Calculated properties

monoclinic HfO2 with a fluorinated (001) face carrying bridging fluorine at an areal density of 7.6 nm⁻², surface Hf atom (bonded to 5 O and F, and to 2 F of the adsorbate; 1.4 Å below the adsorbate-free surface's top heavy atom) beside reacted F2 (split into 2 × F (on Hf)), 0.95 nm⁻² coverage by r2SCAN on r2SCAN+rVV10 geometries (remark: one of several forms of this termination; the surface is metastable, as it has a lower form; other products may be lower) -> ground-state Bader charge of Hf 2.69 e, Hf Bader charge (core-hole state, incl. hole charge) 2.86 e
pristine GaSb(110), etch step Cl2(g) → Cl (on 1 Ga) + Cl (on 1 Sb) (Cl2 breaking its Cl-Cl bond), 1.58 nm² slab model by rev-vdW-DF2//r2SCAN+rVV10 (remark: not checked against measurements) -> energy change on forming the product from the separated reactants -3.04 eV
Pt (Fm-3m, no. 225), iron on a platinum site at a coherent twin boundary (CTB) on (111) by RPBE on r2SCAN geometries (remark: not checked against measurements) -> E_seg at the site nearest the fault plane, negative for binding 0.013 eV, E_seg at the most stable site near the fault, negative for binding -0.020 eV
beta-Si3N4, Mg_Si-Si_N, charge +1, on the N site with 3 Si at 1.73 Å, atom: Mg with 4 N at 2.05 to 2.52 Å and 2 Si at 2.50 to 2.51 Å, part of the defect by PBEsol ΔSCF on r2SCAN geometries (remark: such values missed their lab check, which had only other elements; the frozen core may make Mg's shifts 10 to 20% too large) -> Mg 2p BE shift referenced to the magnesium-on-silicon defect with charge -2 3.55 eV
ZrSi2 (Cmcm, no. 63), C49 (axes c < a < b), (100)-plane shear along [001], relaxed shear with all other stresses zero by DFT (r2SCAN) (remark: this method missed its lab check; in r2SCAN an instability sets in before the peak) -> ideal shear strength (first maximum of the true stress) 18.2 GPa, τ_ideal/G 0.146
Rh (Fm-3m, no. 225), [001]-oriented step edge on the (110) face, obtained from the unreconstructed stepped (430) surface with single-layer steps and 9.3 Å terraces by r2SCAN+rVV10 on rescaled PBEsol geometries (remark: this method missed its lab check; not converged with the slab's thickness or the k-mesh; run without spin, though a magnetic state lies lower) -> step energy per repeat unit along the edge 293 meV, E_step per unit length 77.2 meV/Å
the reaction MoO2I2* → MoOI2* + O* on Mo(110) precovered with 3.6 C2H5 per nm², 1.12 nm² cell by rev-vdW-DF2 (remark: this method missed its lab check on clean surfaces' barriers; the layer rearranges into a higher form than its reference, and a lower one may exist) -> activation barrier relative to the adsorbed reactant 0.62 eV, saddle-point energy with respect to the gaseous reactant -4.49 eV, ΔETS relative to the clean surface (gas-phase reference for both) 1.37 eV
oxygen vacancy (V_O) close to the interface between amorphous Hf0.5Zr0.5O2 and amorphous SiO2, 0.3 Å into the amorphous Hf0.5Zr0.5O2 from interface 1, total charge 0, reaction: the O vacancy + H2 → 2 H on its cations by r2SCAN+rVV10 (remark: one path at one site in one model; the H2 is bound to the site; not checked against measurements) -> ETS − E(site⁰) − E(H2, gas) 0.43 eV, final-state energy relative to the isolated neutral site and gas-phase H2 -0.82 eV